Computed values

Formula & Space group & Theory & Wavelength (dip in reflectance) [nm] & Reflectance (dip in reflectance) [%] \\
\hline
Ba2InSn6 & #164 & r2SCAN & 480 & 58 \\